With MACE-MPA-0 (machine-learned potential), we obtain for ScIr₂Ga₂ (I4/mmm, no. 139) a lowest Γ-point phonon frequency excluding acoustic modes (imaginary reported as negative) of 54.70 1/cm. With DFT (PBEsol), we obtain for ordered In₀.₅Al₀.₂₅Ga₀.₂₅As₀.₅Sb₀.₅ (Pm, no. 6) a lowest Γ-point phonon frequency excluding acoustic modes (imaginary reported as negative) of 40.64 1/cm.